DFT results

[vdW-DF3-opt2] In₂Si₂Te₅S, two-dimensional structure (remark: doubtful): electron affinity (EA) = 4.72 eV
[vdW-DF3-opt2] Ca3In4Ge2 [P31m], Pb substituting for In (12-fold site), 1 in 12: density of states N(E) averaged over approximately E_F ± 0.4 eV = 0.382 states/eV per atom
[BEEF-vdW] Ga₄SiO₈(001) surface [C2/m], film thickness 15.1 Å: ionization potential = 6.90 eV
[PBEsol+DMFT] LuFe₂ [P6₃/mmc], Ti_Lu, 25% Ti doping: largest screened d-shell local moment in the paramagnetic phase = 0.949 μB, largest instantaneous d-electron local moment = 2.009 μB